Al3Ag7La2 (space group No. 10) by r2SCAN => average La Bader charge 1.54 e, average Ag Bader charge -0.72 e, average Al Bader charge 0.66 e
GaAuPd3 (space group No. 2) by r2SCAN => average Pd Bader charge -0.16 e, average Au Bader charge -0.25 e, average Ga Bader charge 0.73 e